Simulation summary

compound, case, method, work function Φ [eV], lab value
(001) C54 TiSi₂ surface, 8.6 Å film, DFT (LDA), 3.92, TiSi2 (Fddd): work function = 3.95 eV